Simulation summary

| Formula | Space group | Theory | Bulk modulus [GPa] |
|---|---|---|---|
| CuGeAsS | R3m | GGA-PBEsol | 78 |